First-principles data

crystal, system, method, remark, result
unsupported (100) slab of rutile TiO2 (space group P42/mnm) containing 6 cation layers, "(2×2) cell, 3 H2O(ads)/54 Å² on each side", r2SCAN+rVV10, the same calculation in HSE06 missed its lab check; sensitive to the arrangement of H; the k-mesh can miss a band edge, "ionisation energy (from the bulk band edge, mean of both faces) 6.51 eV"
the reaction CHCHCC* → CCHCC* + H* on Al/Co-terminated CoAl(110), -, rev-vdW-DF2, -, C-H distance in the transition state (breaking bond) 1.60 Å; magnitude of the transition state's imaginary frequency (rigid slab) 690 cm-1; net Bader charge on the adsorbate in the transition state -1.66 e; zero-point correction to the forward barrier -0.16 eV
bare Ru(0001) slab, "reaction CoCp(CO)2 → CoCp(CO)2* (between the inhibitors; CoCp(CO)2 = dicarbonyl(cyclopentadienyl)cobalt) at a full inhibitor layer of (dimethylamino)trimethylsilane (bound by SiMe3(NMe2) → SiC5H14N* + ½ H2; 1.9 per nm²), in-plane cell area 1.57 nm², pressure of the gas 10 Pa", transition-state theory on optB88-vdW//r2SCAN+rVV10, "not checked against measurements; from a constrained structure, not a true saddle; its electronic state is in doubt; other bonds change too; the inhibitors move aside, over an unknown barrier; the top may be a constrained point on the way into the layer; with estimated vibrations", "log10 of the net rate per site in s⁻¹, ignoring competing reactions (150 °C) -7.3; log10 of the net rate per site in s⁻¹, ignoring competing reactions (250 °C) -6.1; log10 of the net rate per site in s⁻¹, ignoring competing reactions (350 °C) -5.3"
single Ru adatom on Pt(111) covered by one pseudomorphic Ag layer, -, DFT-PBEsol, not checked against measurements; the added element's arrangement is assumed, hopping diffusion barrier in the easiest direction 0.060 eV
sapphire (Al2O3), "carbon-vacancy pair (C_Al–V_Al), charge +2, spin 2, about C1 symmetry, nucleus: Al with 6 O at 1.82 to 2.05 Å, 1.89 Å from the atom with the most spin", DFT-HSE06, the ground state is unsure; the isotropic part lacks core polarization, principal ²⁷Al hyperfine value (smallest in size) -6.01 MHz; principal ²⁷Al hyperfine value (middle in size) -6.64 MHz; principal ²⁷Al hyperfine value (largest in size) -7.01 MHz
post-reaction complex of the gas-phase protolysis ZrF4 + HCl → ZrClF3 + HF, calculated as a singlet, ωB97X-D3(BJ), -, entropy at 298 K and 1 bar relative to the separated reactants -111.1 J/(mol K); total Hirshfeld charge on the first reactant's atoms -0.01 e
gaseous ZnMe(OtBu)⁺, "doublet, cation of: (tert-butoxo)(methyl)zinc", ωB97X-D3(BJ), -, Zn-C distance (center to ligand) 1.913 Å; Zn-O distance 1.918 Å; C-Zn-O angle 178 degrees
otherwise H-covered 4H-SiC(0001) with bilayer steps, "reaction SiH4(g) → SiH3* + H* (dissociative adsorption; SiH3 goes to the C atom and H to the Si atom) at an atom of a step's edge and the lower terrace's nearest (bare C and bare Si), 2.62 nm² cell", RPBE//r2SCAN+rVV10, not checked against measurements, adsorption energy before reaction (negative if bound) 0.13 eV; reaction energy (from the separated reactants to the product) -2.48 eV
elementary step H2O* → OH* + H* on CO-covered Rh(111) with 9.9 preadsorbed CO per nm², slab cell with a surface area of 1.01 nm², harmonic transition-state theory on optB88-vdW//rev-vdW-DF2, the same calculation in rev-vdW-DF2 missed its lab check on clean surfaces' barriers, "log10 of the forward rate constant in s⁻¹ (200 °C) -1.0; log10 of the forward rate constant in s⁻¹ (300 °C) 1.5; log10 of the forward rate constant in s⁻¹ (400 °C) 3.2; log10 of the backward rate constant in s⁻¹ (300 °C, per site at unit coverages) 7.0; log10 of the reaction probability per collision from the gas (300 °C, if the layer doesn't block it) -8.2"
"monoclinic (P21/c) HfO2 with Ce on 6.25% of the cation sites, with the dopants filling adjacent cation planes in turn, normal to the polar phase's b axis", "stress-free, Hf30Ce2O64 cell", DFT-PBEsol, -, mean static permittivity (at fixed strain) 19.2; lowest principal static permittivity (at fixed strain) 15.9; middle principal static permittivity (at fixed strain) 19.8; highest principal static permittivity (at fixed strain) 21.9
"freestanding Hf0.5Zr0.5O2 membrane with (011) faces and 8 cation layers, derived from the monoclinic P21/c polymorph", "Hf/Zr alternating plane by plane, after adsorption of 3 H2O per side per 38 Å² cell", r2SCAN+rVV10, the same calculation in HSE06 missed its lab check; sensitive to the arrangement of H; the k-mesh can miss a band edge, "ionisation energy (from the bulk band edge, face with the higher vacuum level) 5.96 eV; ionisation energy (from the bulk band edge, face with the lower vacuum level) 5.91 eV"
bare a-InGaZnO4, "surface Ga atom (bonded to 3 O, and to N of the adsorbate; 1.1 Å below the adsorbate-free surface's top heavy atom) beside reacted SiH3(NiPr2) (split into C6H16NSi (on Ga and O) and H (on Zn)), θ = 0.86 nm⁻²", r2SCAN ΔSCF on r2SCAN+rVV10 geometries, "its lab check passed, but had no case like this; one small patch, and a learned potential made the glass; other products may be lower", core-level Ga 2p3/2 binding-energy shift (relative to the substrate's own line) 0.99 eV; initial-state part of the Ga 2p3/2 shift (relative to the substrate's own line) 0.89 eV; final-state (screening) part of the Ga 2p3/2 shift (relative to the substrate's own line) 0.10 eV
dissociation of GeHCl into GeCl and H in the gas phase, -, PBE0-D3(BJ)//ωB97X-D3(BJ), not checked against measurements, bond dissociation energy at 0 K 2.68 eV
a free-standing (110) film of 6 cation layers cut from tetragonal (P42/nmc) HfO2, "indexed on a 3.6 × 3.6 × 5.2 Å cell, with 2 H2O taken up on each face per 26 Å² cell", r2SCAN+rVV10, not checked against measurements; it may have no barrier to the lower form; only metastable, "effective coordination number in cation layer 1 (counted from the surface, mean of both faces) 7.7; effective coordination number in cation layer 2 (counted from the surface, mean of both faces) 6.3; effective coordination number in cation layer 3 (counted from the surface, mean of both faces) 6.9"
TiSi2-type TiGe2, a < b < c axis setting, r2SCAN+SOC, not checked against measurements, Fermi surface area summed over both spins 21.4 Å⁻²; mean Fermi velocity 7.32 ×10⁵ m/s; density of states at the Fermi level 0.325 states/(eV atom)
aqueous-phase Ge–H bond breaking by F⁻ attack on a Ge(GeH3)2F–H cluster representing germanium, "3 added explicit waters, c(etchant) = 1 mol/L, along the associative path", ωB97M-V/SMD//B3LYP-D4, this method missed its lab check, "Gibbs energy of the reactant complex relative to the separated reactants (25 °C) 32.0 kJ/mol; Gibbs energy of the intermediate relative to the separated reactants (adduct, 25 °C) 21.3 kJ/mol; Gibbs energy of the second transition state relative to the separated reactants (Ge-H breaks and H transfer, 25 °C) 159.4 kJ/mol"